With MVS, we obtain for a sheet of LiH2N [C2/c] (3 layers) a conduction-band effective mass of 0.58 m_0. With N12, we obtain for Mg2CdZn2Se5 [Imm2] a conduction-band effective mass of 0.14 m_0. Calculations on CrGaInO6Sc [R3, #146] with mBJ (remark: doubtful) yield a conduction-band effective mass of 1.00 m_0. Calculations on Al3GaTe10 [Cm, #8] with r2SCAN+rVV10 yield a conduction-band effective mass of 0.29 m_0. Calculations on a 2D sheet of Ga2SeTe [C2/m, #12] (1-layer-thick film) with HSE06+D3(BJ) yield a conduction-band effective mass of 0.19 m_0. Calculations on BiInPt2Ti2 [I-42d, #122] with r2SCAN+SOC (remark: doubtful) yield a conduction-band effective mass of 0.78 m_0. With BEEF-vdW, we obtain for O4RhTa [P2/c, #13] a conduction-band effective mass of 0.71 m_0. Calculations on Al4As4K3O2Rb [P1, #1] with r2SCAN yield a conduction-band effective mass of 0.34 m_0. With PBEsol+D3, we obtain for Cs2LiSb [Cmcm, #63] a conduction-band effective mass of 0.17 m_0. With HISS, we obtain for AlGa4N3P2 [C2, #5] a conduction-band effective mass of 0.35 m_0. Calculations on SeTe2Zn3 [Cc, #9] with PBEsol yield a conduction-band effective mass of 0.08 m_0. With WC, we obtain for AsBiRb6S8 [P-43m, #215] a conduction-band effective mass of 0.78 m_0. Calculations on a 2D sheet of Se4TeZr [C2/m, #12] (1-layer-thick film) with r2SCAN+D3(BJ) yield a conduction-band effective mass of 0.19 m_0. Calculations on a sheet of Hf2ZrS4Se2 [Cm] (2 layers) with HISS+SOC (remark: doubtful) yield a conduction-band effective mass of 0.43 m_0. With PBEsol, we obtain for BaLi2SSe2SiTe [Cm, #8] a conduction-band effective mass of 0.39 m_0. Calculations on BaNb2O8Zr [P-3m1, #164] with PBEsol yield a conduction-band effective mass of 0.96 m_0.